DFT results

1. 2H-tungsten diselenide, defect pair of tantalum on the tungsten site and oxygen on the selenium site, 2H polytype, at the measured lattice, charge -1, atom: O with 2 W at 2.07 Å and 1 Ta at 2.08 Å, part of the defect: DFT-r2SCAN Bader charge of O (ground state) -1.14 e
2. indium zinc oxide (amorphous, 5 In per 1 Zn), In atom (bonded to 6 O; 3.54 Å from the defect) at an O vacancy holding one H (charge +1; as H on metal; the missing O was bonded to 4 In; nearest metals In at 2.1 Å, In at 2.2 Å, In at 2.2 Å, In at 2.4 Å and In at 3.8 Å): HSE06 on r²SCAN geometries (remark: such values missed their lab check, which had only other elements; a learned potential made the glass; includes a lasting rearrangement of the glass; the sign means little, as η is near 1) quadrupole coupling C_Q of ¹¹⁵In -94 MHz